First-principles data

cuprite (Cu2O), v_Cu-H_i complex, 0 charge state, C_3v configuration
functional: RPBE at r²SCAN's lattice
remark: may depend on the cell's size and k-points
bond length r(H–O) in the defect centre: 1.093 Å
d(H···O) from the defect H to the closest acceptor it faces: 1.348 Å

amorphous In-Zn-O with In:Zn = 1:1, O atom (bonded to 3 In and 1 Zn; 3.75 Å from the defect) at interstitial H (charge -1; as a hydroxyl; nearest metals Zn at 2.5 Å, Zn at 2.5 Å, In at 2.6 Å, In at 2.9 Å and In at 3.1 Å)
functional: HSE06 on r²SCAN geometries
remark: such values missed their lab check; a learned potential made the glass; it may ionize in a larger cell; metals trap two of the electrons, and in HSE06 such forms are almost never as stable as charge +1; includes a lasting rearrangement of the glass
oxygen-17 quadrupolar coupling C_Q: -3.35 MHz

clean Mo(110), band of the antisymmetric C-H stretch of CH3 bonded to Al (2 modes per cell) at the reacting site after the step AlMe2(OiPr) → AlMe(OiPr)* + Me*, cell area 1.1 nm²
functional: rev-vdW-DF2
remark: such values missed their lab check in r2SCAN+rVV10; the product may have lower forms
intensity-weighted band center in the harmonic approximation: 3006 cm^-1

Si(OH)2-O Si-O bond of the ring Si(OH)2O(SiH2O)2 (a strained SiO2 cluster model) cleaved by HF with HCl in water, 3 additional explicit water molecules, 1 M preassociated etchant, associative pathway
functional: ωB97M-V/C-PCM//B3LYP-D4
remark: this method missed its lab check
free energy of the pre-reaction complex with respect to the isolated reactants at 25 °C: 19.5 kJ mol⁻¹
free energy of TS1 (Si–F formation with H transfer) relative to the isolated reactants at 25 °C: 63.3 kJ mol⁻¹
relative free energy ΔG of the adduct IM1 at 25 °C (separated reactants taken as zero): 27.9 kJ mol⁻¹
Gibbs energy ΔG of the 2nd intermediate (addition complex) relative to the infinitely separated reactants at 25 °C: 52.2 kJ mol⁻¹
Gibbs free energy of the product complex relative to the separated reactants at 25 °C: -10.3 kJ mol⁻¹

Fd-3m diamond doped to a level of 5.5×10²¹/cm³ by replacing 3.12% of its C with N, neutral dopants in a periodic supercell, lattice constants fixed at the undoped r2SCAN values, 3m site symmetry, without SOC
functional: LAK on r²SCAN geometries
remark: not checked against measurements
N share of the CB edge: 10 %
minority-spin CBM minus majority-spin CBM: -0.581 eV

amorphous Ga-Zn oxide (Ga:Zn = 1:1), Zn atom (bonded to 4 O; 3.90 Å from the defect) at an O vacancy (charge +2; the missing O was bonded to 2 Ga and 1 Zn; nearest metals Ga at 2.0 Å, Ga at 2.4 Å, Zn at 2.7 Å, Ga at 3.5 Å and Ga at 3.7 Å)
functional: DFT (r2SCAN)
remark: not checked against measurements; a learned potential made the glass; without the cell's charged background, about 0.2 eV higher per unit of positive charge; with the core hole its sign may differ
initial-state Zn 1s binding energy relative to the average for zinc in the defect-free film: -0.12 eV
Zn 1s binding energy shift in the initial-state approximation, relative to the same atom without the defect: -0.10 eV

NbAl3 (space group I4/mmm), D022, uniaxial [100] tension under a fixed hydrostatic pressure of 8 GPa, all other stress components relaxed, stress and strain taken as increments from the hydrostatic state
functional: DFT (r2SCAN)
Nb-Al bond length (most elongated bond of this type) under a tensile strain of 0%: 2.823 Å
Nb-Al bond length (most elongated bond of this type) under a tensile strain of 1%: 2.835 Å
Nb-Al bond length (most elongated bond of this type) under a tensile strain of 2.5%: 2.853 Å
Nb-Al bond length (most elongated bond of this type) under a tensile strain of 5%: 2.885 Å
Nb-Al bond length (most elongated bond of this type) under a tensile strain of 7.5%: 2.919 Å
Nb-Al bond length (most elongated bond of this type) under a tensile strain of 10%: 2.954 Å

gaseous Hf(SH)3, name: tris(sulfanyl)hafnium
functional: binary-encounter-Bethe (BEB) theory on G0W0 levels//ωB97X-D3(BJ)
remark: not checked against measurements
maximum of the total ionization cross section σ_ion(E) for electron collisions: 17.9 Å²
electron ionization (EI) cross-section peak energy: 60 eV